DFT results

Calculations on LuZn3GaO6 (space group R3m) with HSE06 yield a calculated least direct gap of 3.27 eV, a density of 6.73 g/cm³ and an energy above competing phases of 30 meV/atom.